Co3Se4 (C2/m); r2SCAN meta-GGA; K0: 84 GPa
Sc4C3 (I-43d), interstitial S; r2SCAN meta-GGA; binding energy for single-S insertion: -1.12 eV; ΔV on adding one S atom: 27.7 Å^3; difference in total cell magnetic moment (with minus without one interstitial S atom): 0.00 Bohr magnetons
KNaSiF6 (Pnma); r2SCAN meta-GGA; formation enthalpy: -3.38 eV per atom
TiRh2Be (Fm-3m), (110) surface; r2SCAN meta-GGA; adsorption energy E_ads of C at the r2SCAN level: 1.988 eV; r2SCAN-calculated adsorption energy E_ads for CH3: 0.22 eV; r2SCAN adsorption energy of C relative to that of CH3: 1.77 eV
TiBi16Sr7O48 (P-31m); GGA-PBEsol; density: 7.14 g/cm³; decomposition energy ΔEd (compound minus competing phases): 95 meV atom⁻¹; N(EF): 0.13 per eV per atom
seligmannite CuPbAsS3; HSE06 hybrid DFT; calculated bandgap: 1.70 eV [experiment: band gap 1.31 eV (orthorhombic)]
Zr2Co2Zn (Immm), (112) surface; r2SCAN meta-GGA; surface energy γ: 1.86 J/m²
Mo6LaS8 (R-3); r2SCAN meta-GGA; net magnetic moment μ: 0.00 μB/atom